Simulation summary

We ran r2SCAN+rVV10 on Ag2Rb2Te4U (C2/m) and found that its net moment is 0.00 μB/atom.